Within the RPA on a reaction (on r2SCAN's orbitals), ScIrH3 (space group P4/mbm) is found to have a mean energy to give off all its H2 by the RPA of -0.52 eV per molecule.